Simulation summary

AuCu2VSe4 in P-42m; mBEEF; calculated min. direct gap: 1.095 eV
cubic InCd₂Ca in Fm3̄m, No. 225; DFT (LDA); density of states N(E) averaged over approximately EF ± 0.2 eV: 0.381 states/eV per atom
hexagonal PdBaP in P6₃/mmc, No. 194; PET-OMAD-S (machine-learned potential); bulk modulus B0: 72 GPa
trigonal SnPb₅S₅Se in P3m1, No. 156, +3.6% biaxial (0001) strain at constant perpendicular cell length; DFT-HSE06 (remark: doubtful: a control may not isolate what it is meant to, or may not be quite as described); calculated min. direct gap: 1.029 eV
NaRhSe2 in P-3m1; DFT-PBEsol; elastic Debye temperature θD: 277.9 K
orthorhombic Mo₃ReV₄ in Fmmm, No. 69; DFT-HSE06; lowest zone-center optical phonon frequency (negative if imaginary): 163.1 cm⁻¹
monoclinic Ga₃AlLa₂Ca₂Si₄ in Cm, No. 8; DFT-PBEsol; density of states N(E) averaged over approximately EF ± 0.4 eV: 0.427 states/eV per atom; isotropic shear modulus μ (Hill approximation): 50.38 GPa; isotropic Young's modulus in the Voigt–Reuss–Hill (VRH) scheme: 121.0 GPa; maximum phonon frequency at Γ (simulation cell): 460.5 cm⁻¹; E_mix (ref. CaLaAl₂Si₂ and CaLaGa₂Si₂, both P3̄m1): 2.232 meV per atom; Poisson's ratio (Voigt–Reuss–Hill average): 0.201
Al2CS in P-4m2; DFT-r2SCAN; E_form: -0.71 eV per atom
orthorhombic CdCu₂GeS₂Se₂ in Fmm2, No. 42; MS1; average electron effective mass: 0.09 m0
tetragonal CuMoTiHf in P4mm, No. 99; PET-OMat-S (machine-learned potential); lowest zone-center optical phonon frequency (negative if imaginary): 93.11 cm⁻¹
cubic BiNa₃S₄ in I4̄3m, No. 217; DFT-HSE06; average volume per atom: 23.8 Å³/atom
orthorhombic Sn₂Rh₂Ca in Fmmm, No. 69; DFT-HSE06; density of states N(E) averaged over approximately EF ± 0.4 eV: 0.307 states/eV per atom; maximum phonon frequency at Γ (simulation cell): 236.9 cm⁻¹